Computed values

When one N atom on free-standing monolayer 1H-WS2 with two S vacancies, one in each face and as close as they can be is calculated with transition-state theory on r2SCAN+rVV10 (remark: not checked against measurements; bonds of the sheet break open; only between two bound sites, not for getting free; leaving the opening costs more; rough, by a factor of ten or more; no tunnelling), the decimal logarithm of the 25 °C crossing rate in s⁻¹ over the through-sheet barrier from the as-landed state is 7.3, the log10 ν₀ for crossing through the sheet from the landing site, 25 °C (ν₀ in s⁻¹) is 13.2, the decimal logarithm of the 400 °C crossing rate in s⁻¹ over the through-sheet barrier from the as-landed state is 10.5 and the log10 ν₀ for crossing through the sheet from the landing site, 400 °C (ν₀ in s⁻¹) is 13.1.
We ran transition-state theory on RPBE-D3(0) on r2SCAN+rVV10 geometries on a single Ar atom interacting with a perfect free-standing monolayer of 1H-WSe2 (remark: not checked against measurements; bonds of the sheet break open; new bonds form within the sheet; assumes that the spin changes freely; rough, by a factor of ten or more; no tunnelling) and found that its decadic logarithm of the sheet penetration rate (s⁻¹ per opening, from free gas at 1 bar, 25 °C) is -170.3 and its decadic logarithm of the sheet penetration rate (s⁻¹ per opening, from free gas at 1 bar, 400 °C) is -72.2.
When one Br atom on free-standing graphene with a divacancy whose 4 rim atoms are replaced by N and O in turn is calculated with transition-state theory on rev-vdW-DF2 on r2SCAN+rVV10 geometries (remark: not checked against measurements; bonds of the sheet break open; the atom probably desorbs more easily than it passes; rough, by a factor of ten or more; no tunnelling), the decimal logarithm of the 25 °C crossing rate in s⁻¹ over the through-sheet barrier from the as-landed state is -39.0 and the decimal logarithm of the 400 °C crossing rate in s⁻¹ over the through-sheet barrier from the as-landed state is -11.0.
When a single S atom on freestanding 1L h-BN with one V_B defect is calculated with transition-state theory on RPBE-D3(0) on r2SCAN+rVV10 geometries (remark: not checked against measurements; only between two bound sites, not for getting free; leaving the opening costs more; rough, by a factor of ten or more; no tunnelling), the decimal logarithm of the 25 °C crossing rate in s⁻¹ over the through-sheet barrier from the as-landed state is -31.5 and the decimal logarithm of the 400 °C crossing rate in s⁻¹ over the through-sheet barrier from the as-landed state is -6.8.
When single Se atom on free-standing 1L h-BN with a single B vacancy rimmed by 3 substitutional O atoms is calculated with transition-state theory on RPBE-D3(0) on r2SCAN+rVV10 geometries (remark: not checked against measurements; bonds of the sheet break open; the atom probably desorbs more easily than it passes; rough, by a factor of ten or more; no tunnelling), the decimal logarithm of the 25 °C crossing rate in s⁻¹ over the through-sheet barrier from the as-landed state is -43.0 and the decimal logarithm of the 400 °C crossing rate in s⁻¹ over the through-sheet barrier from the as-landed state is -12.6.
When a single F atom interacting with a perfect free-standing monolayer of 1H-WSe2 is calculated with transition-state theory on r2SCAN+rVV10 (remark: not checked against measurements; the atom probably desorbs more easily than it passes; rough, by a factor of ten or more; no tunnelling), the decimal logarithm of the 25 °C crossing rate in s⁻¹ over the through-sheet barrier from the as-landed state is -40.5, the log10 ν₀ for crossing through the sheet from the landing site, 25 °C (ν₀ in s⁻¹) is 11.5, the decimal logarithm of the 400 °C crossing rate in s⁻¹ over the through-sheet barrier from the as-landed state is -11.5 and the log10 ν₀ for crossing through the sheet from the landing site, 400 °C (ν₀ in s⁻¹) is 11.6.
When one Cl atom on free-standing monolayer 1H-WS2 with two S vacancies, one in each face and as close as they can be is calculated with transition-state theory on r2SCAN+rVV10 (remark: not checked against measurements; bonds of the sheet break open; the atom probably desorbs more easily than it passes; rough, by a factor of ten or more; no tunnelling), the decimal logarithm of the 25 °C crossing rate in s⁻¹ over the through-sheet barrier from the as-landed state is -54.7, the log10 ν₀ for crossing through the sheet from the landing site, 25 °C (ν₀ in s⁻¹) is 12.4, the decimal logarithm of the 400 °C crossing rate in s⁻¹ over the through-sheet barrier from the as-landed state is -17.2 and the log10 ν₀ for crossing through the sheet from the landing site, 400 °C (ν₀ in s⁻¹) is 12.5.
When one Se atom on free-standing graphene with a four-atom hole (one C and its three neighbours) is calculated with transition-state theory on HSE06-D3(BJ) on r2SCAN+rVV10 geometries (remark: not checked against measurements; bonds of the sheet break open; a lower site may be missing; only between two bound sites, not for getting free; rough, by a factor of ten or more; no tunnelling), the decimal logarithm of the 25 °C crossing rate in s⁻¹ over the through-sheet barrier from the as-landed state is 6.6 and the decimal logarithm of the 400 °C crossing rate in s⁻¹ over the through-sheet barrier from the as-landed state is 9.8.
We ran transition-state theory on rev-vdW-DF2 on r2SCAN+rVV10 geometries on one O2 molecule on free-standing graphene containing a divacancy with 4 O atoms substituted at its rim (remark: not checked against measurements; rough, by a factor of ten or more; no tunnelling) and found that its decadic logarithm of the sheet penetration rate (s⁻¹ per opening, from free gas at 1 bar, 25 °C) is -60.3 and its decadic logarithm of the sheet penetration rate (s⁻¹ per opening, from free gas at 1 bar, 400 °C) is -24.4.
We ran transition-state theory on HSE06-D3(BJ) on r2SCAN+rVV10 geometries on one Cl atom on free-standing pristine monolayer 1H-WSe2 (remark: not checked against measurements; bonds of the sheet break open; new bonds form within the sheet; the atom probably desorbs more easily than it passes; rough, by a factor of ten or more; no tunnelling) and found that its decimal logarithm of the 25 °C crossing rate in s⁻¹ over the through-sheet barrier from the as-landed state is -96.5 and its decimal logarithm of the 400 °C crossing rate in s⁻¹ over the through-sheet barrier from the as-landed state is -36.5.
We ran transition-state theory on r2SCAN+rVV10 on the system of one C atom and an unsupported 1H-MoS2 monolayer with one vacant S site in its upper face (remark: not checked against measurements; bonds of the sheet break open; new bonds form within the sheet; a lower site may be missing; only between two bound sites, not for getting free; rough, by a factor of ten or more; no tunnelling) and found that its log₁₀ of the TST rate in s⁻¹ for crossing the sheet, starting where a guest arriving from above lands, 25 °C is -61.5, its log10 of the prefactor for crossing the barrier through the sheet in s⁻¹ (from where it lands from above, 25 °C) is 13.2, its log₁₀ of the TST rate in s⁻¹ for crossing the sheet, starting where a guest arriving from above lands, 400 °C is -20.0 and its log10 of the prefactor for crossing the barrier through the sheet in s⁻¹ (from where it lands from above, 400 °C) is 13.1.